Li2BeGeS4 (I-42m, no. 121)
functional: r²SCAN
B0: 55 GPa

Pb5Bi2Te8 (11-1) (C2/m, no. 12)
functional: r2SCAN+rVV10
γ_surf: 0.32 J m⁻²

NaNO2 (Imm2)
functional: HSE
calculated direct band gap: 4.55 eV
experimental value: optical gap = 3.14 eV (293 K)

magnesium cobaltite (P4_122, no. 91)
functional: r²SCAN
degree of cancellation of the positive thermal expansivity contribution by negative-γ phonon modes at T = 300 K (r2SCAN meta-GGA): 0.00 %
direction-averaged CLTE at 300 K (full QHA with r2SCAN): 6.1 ppm/K